tetragonal Y$_{8}$AsP$_{3}$Sb$_{4}$ (I4/mmm); MACE-MPA-0 (machine-learned potential); energy of formation: -1.29 eV/atom
trigonal CaPbSeO$_{6}$ (P312); DFT (PBEsol); energy of formation: -1.35 eV/atom
orthorhombic SnSb$_{3}$ (Pmm2); revTPSS (remark: doubtful: it relaxed to a cell whose proportions differ from the given one's by over 8%); energy of formation: -0.01 eV/atom
Cu3In2 (P-3m1); hybrid DFT (HSE06) (remark: doubtful: it includes the strain energy of another functional's geometry); energy of formation: -0.03 eV/atom